First-principles data

strontium nickel fluoride Sr2NiF6 (P-3, trigonal), ion: F, by: vacancy, directions: 1 by a search for hops corrected in HSE06 (with a learned potential, which alone relaxed some or all structures) => E_m(V_F) along the lowest-barrier path (HSE06) 0.11 eV